{"formula": "Cs5 I1 O6", "sg": "C2/m", "xc": "r2SCAN meta-GGA", "hole mass (at 3° from [101]) [m_e]": 2.8, "hole mass (at 6° from [10−1]) [m_e]": 12, "hole mass (along b) [m_e]": 19}
{"formula": "As4 Ga1 Na3 Sr3", "sg": "P63mc", "xc": "r2SCAN+rVV10", "hole mass (in the ab plane) [m_e]": 1.2, "hole mass (along c) [m_e]": 0.24}
{"formula": "C18H12F4MnN2O6", "sg": "P-1", "xc": "r2SCAN+rVV10", "hole mass (at 6° from [01−1]) [m_e]": 14, "hole mass (at 14° from [111]) [m_e]": 34}
{"formula": "Np1 Rb2 S3", "sg": "C2/m", "xc": "r2SCAN+rVV10", "hole mass (at 5° from the normal to the bc plane) [m_e]": 5.4, "hole mass (at 5° from c) [m_e]": 22}
{"formula": "Cs3Er(PO4)2", "sg": "P-3m1", "xc": "r2SCAN meta-GGA", "hole mass (in the ab plane) [m_e]": 7.3, "hole mass (along c) [m_e]": 3.8}
{"formula": "Cs1 F8 Hg2 Tl1", "sg": "P2/m", "xc": "r2SCAN meta-GGA", "hole mass (along b) [m_e]": 1.8, "hole mass (at 12° from [101]) [m_e]": 3.4, "hole mass (at 16° from [10−1]) [m_e]": 25}
{"formula": "La1 N2 Pa1 Se1", "sg": "I4mm", "xc": "r2SCAN meta-GGA", "hole mass (in the ab plane) [m_e]": 0.61}
{"formula": "C12H9Br2IN2Zn", "sg": "P-1", "xc": "r2SCAN+rVV10", "hole mass (along a) [m_e]": 2.9, "hole mass (at 21° from the normal to the ab plane) [m_e]": 36}
{"formula": "Al2 Mn1 S3 Se1", "sg": "P1", "xc": "r2SCAN meta-GGA", "hole mass (at 24° from [01−1]) [m_e]": 2.5, "hole mass (at 2° from a) [m_e]": 4.1, "hole mass (at 10° from the normal to the ac plane) [m_e]": 6.7}
{"formula": "Ca1 Na1 O9 P3", "sg": "P-1", "xc": "r2SCAN meta-GGA", "hole mass (at 21° from the normal to the ac plane) [m_e]": 3.6, "hole mass (at 8° from [101]) [m_e]": 7.5, "hole mass (at 22° from [10−1]) [m_e]": 13}
{"formula": "KAgSeF6", "sg": "P312", "xc": "r2SCAN meta-GGA", "hole mass (in the ab plane) [m_e]": 30}
{"formula": "Nb1 O4 Y1", "sg": "C2/m", "xc": "r2SCAN meta-GGA", "hole mass (along b) [m_e]": 4.6, "hole mass (along c) [m_e]": 26}